When a defect pair of P on the Si site and the N interstitial in 4H-SiC (4H polytype, charge +1, spin 1/2, on the quasi-cubic site of Si, about C1 symmetry, nucleus: C with 1 P at 1.80 Å and 3 Si at 1.88 to 1.93 Å, 2.72 Å from the atom with the most spin) is calculated with PBEsol on HSE06 geometries, the isotropic HFCC for ¹³C is 16.7 MHz, the b(¹³C) (where A∥ = a + 2b) is 3.30 MHz and the local spin population from Voronoi analysis is 0.030 electrons.
When Cu on C's site in C (Fd-3m) (charge -1, spin 1, about C2v symmetry, nucleus: C with 3 C at 1.50 Å and 1 Cu at 1.81 Å, 1.81 Å from the atom with the most spin, mean of 2 alike) is calculated with DFT-HSE06, the isotropic HFCC for ¹³C is 47.2 MHz, the b(¹³C) (where A∥ = a + 2b) is 21.3 MHz, the local spin population from Voronoi analysis is 0.344 electrons, the s-projected spin magnetization within the atom's PAW sphere is 0.020 electrons and the PAW-sphere p spin population of the atom is 0.225 electrons.